a-InGaZnO4 (cooling rate 3 K/ps), O atom (bonded to 1 In, 1 Ga and 1 Zn; 2.79 Å from the defect) at an O vacancy (charge +2; the missing O was bonded to 1 In, 1 Ga and 2 Zn; nearest metals Zn at 2.1 Å, Zn at 2.2 Å, Ga at 2.2 Å, In at 2.3 Å and Ga at 2.9 Å)
functional: LAK on r2SCAN geometries
remark: such values missed their lab check; a learned potential made the glass
¹⁷O quadrupolar coupling constant C_Q: 5.60 MHz